{"compound": "Cu₅Al₃", "space_group": "P3m1", "method": "r2SCAN", "bulk modulus K [GPa]": 128}
{"compound": "MnFe11Pt2Pd2", "space_group": "Amm2", "system": "-2.4% biaxial strain in the (100) plane, other dimensions held", "method": "PBEsol", "theoretical band gap [eV]": 0.00}
{"compound": "RbCrS₂O₈", "space_group": "P-3", "system": "applied [0001]–[1-100] shear of +2.4%", "method": "PBEsol", "remark": "doubtful", "electron band mass [m_0]": 6.01}
{"compound": "Ca₂Ir₄ZnSn₃", "space_group": "P-4m2", "method": "PET-OMAD-S (machine-learned potential)", "G_VRH [GPa]": 23.68, "VRH-averaged elastic modulus E [GPa]": 66.50, "c11 [GPa]": 133.3, "c12 [GPa]": 88.36, "c13 [GPa]": 119.5, "c33 [GPa]": 173.4}
{"compound": "ScAuAl", "space_group": "P-62c", "system": "+1.6% biaxial (10-10) strain at constant perpendicular cell length", "method": "HSE06", "near-Fermi-level density of states (DOS, window half-width ≈ 0.4 eV) [states/eV per atom]": 0.359, "average of the two in-plane principal stresses (tension taken as positive) [GPa]": 3.808}
{"compound": "Au₂SnSb", "space_group": "P4/mmm", "system": "+1.6% uniaxial strain parallel to [110]", "method": "r2SCAN", "atomic volume [Å³ per atom]": 23.4}
{"compound": "CaMnO₂", "space_group": "P4/mmm", "system": "parallel spins", "method": "HSE06", "maximum atom-resolved spin moment [μ_B]": 3.450}
{"compound": "Sc₂SO₅", "space_group": "P1", "system": "P = 5 GPa", "method": "CAM-B3LYP", "theoretical band gap [eV]": 8.31}
{"compound": "TiNiCo₂", "space_group": "P4/mmm", "system": "P = 2.5 GPa", "method": "PBEsol", "volumetric strain [%]": -1.134}
{"compound": "C₆Cl₄S₄", "space_group": "P2₁/c", "system": "+2.4% uniaxial strain parallel to [001]", "method": "HSE06+D3(BJ)", "atomic volume [Å³ per atom]": 20.1}
{"compound": "Mn₆ZnSn", "space_group": "Pm", "method": "EV93", "theoretical band gap [eV]": 0.00}
{"compound": "orthorhombic BeSiN2", "space_group": "Pna21", "system": "-1.6% uniaxial strain along [010]", "method": "r2SCAN", "strain energy Es [meV/atom]": 3.232, "σ (uniaxial, tension positive) [GPa]": -7.521}
{"compound": "Rb₆H₄ClF", "space_group": "C2/m", "method": "r2SCAN+D3(BJ)", "theoretical band gap [eV]": 3.66}
{"compound": "C₁₀H₈Cl₂CuI₂N₂", "space_group": "P-1", "system": "+1% uniaxial strain parallel to [100]", "method": "optB88-vdW", "remark": "doubtful", "electron band mass [m_0]": 3.15}
{"compound": "Y4Hf3", "space_group": "I4/mmm", "method": "r2SCAN", "atomic volume [Å³ per atom]": 27.8}
{"compound": "C₁₄H₁₄PtO₁₆", "space_group": "P-1", "method": "vdW-DF", "E_form [eV per atom]": -0.76}